Calculated properties

* Al4IrRh3Ba (space group P4/nmm): r2SCAN+rVV10 magnetization M 0.00 Bohr magnetons per atom
* Co8Mn (space group I4/mmm): r²SCAN ΔEf -0.01 eV atom⁻¹
* MgK2O2 (space group Ibam): HSE magnetization M 0.00 Bohr magnetons per atom
* Mn7MoAs4 (space group P4mm): r²SCAN site magnetic moment (max.) 3.95 Bohr magnetons, magnetisation μ0M 0.00 T, abs((N_↑ − N_↓)/(N_↑ + N_↓)) at EF 0.00 %, ferromagnetic stabilization energy relative to the lowest competing magnetic order -87 meV per magnetic atom
* Ca6Lu2O9 (space group P-3m1): r²SCAN ΔEf -3.37 eV atom⁻¹
* Bi2Mg5Te2 (space group P-3m1), (0001) surface: r2SCAN+rVV10 surface energy σ 0.11 J m⁻²
* BaAu2O2 (space group I41/amd): GGA-PBEsol hydrogenic donor ionization energy ED 14.6 meV, effective Bohr radius of a hydrogenic donor 24.4 Å, static dielectric constant for point-charge screening 20.5
* HgBe4Te5 (space group C222): r2SCAN+rVV10 mean atomic volume 24.6 Å3/atom
* SnTi3O8 (space group P2): r²SCAN incompressibility 217 GPa
* Pb2PdSn3O12 (space group Cmmm): r2SCAN+rVV10 ΔEf -1.37 eV atom⁻¹
* Sr3NaSbO6 (space group C2), (11-1) surface: r²SCAN (remark: perhaps lowered by a distortion) surface energy σ 0.51 J m⁻²
* ordered In2Se2.5S0.5 (space group C2/m), (401) surface: r2SCAN+rVV10 surface energy σ 0.36 J m⁻²